formula & space group & functional & lowest optical phonon frequency at Γ (imaginary shown as negative) [cm^-1] \\
\hline
CaZn$_{3}$Ga intermetallic & No. 107 & DFT-PBEsol & 65.21 \\
Ni3ZnAl2 & P4/mmm & DFT-PBEsol & 141.1 \\
MoAlN2 & P3m1 & DFT-PBEsol & 164.9 \\
Ba$_{3}$Pd$_{4}$Zn$_{4}$ intermetallic & No. 217 & DFT-PBEsol & 52.78 \\
InGaAl3P5 & R3m & PET-OMat-S (machine-learned potential) & 51.02 \\
IrBi2 intermetallic & C2/m, monoclinic & DFT-r2SCAN & 51.62 \\
titanium tantalum selenide TiTa$_{2}$Se$_{4}$ & No. 12 & DFT-PBEsol & 89.00 \\
Sc$_{5}$Ni$_{4}$Zn intermetallic & No. 123 & DFT-PBEsol & 61.86 \\